| Compound | Symmetry | System | Functional | Remark | Result |
|---|---|---|---|---|---|
| (20-21)-oriented Au8Pt7Ba3 surface | P-62m | - | DFT (r2SCAN) | - | surface energy γ 1.25 J m⁻² |
| MgVO2 | I41/amd | - | r2SCAN+U | - | net spin moment 0.00 μB/atom |
| CoNi2Bi2S2 | C2/m | - | r2SCAN+rVV10 | - | site magnetic moment (max.) 0.73 Bohr magnetons; volume magnetization μ0M 0.00 T; absolute DOS spin polarization at EF 0.00 %; min(E_non-FM) − EFM -12 meV per magnetic atom |
| RbPb2I2Br3 | I-42m | - | vdW-DF3-opt2 | - | density ρ 5.97 g/cm³; E_hull (compound itself excluded from the hull) 9 meV atom⁻¹ |
| IrCu | P4/nmm | (001) surface | the study of adsorption in HSE06 (starting from r2SCAN's structures) | - | CO adsorption energy (HSE06) -0.91 eV |
| K2CuVS4 | Fddd | - | DFT (r2SCAN) | - | shear elastic modulus 9 GPa; elastic modulus 25 GPa |
| In2Sr6Ba3As6Te3 | Aem2 | - | r2SCAN+rVV10 | - | average volume per atom 34.2 Å³/atom |
| (131)-oriented NiYSi3 surface | Cmmm | - | DFT (r2SCAN) | on (131), next to Ni, Si and Y | r2SCAN final-state (FS) energy of H2 split into neighbouring adsorbates -0.58 eV |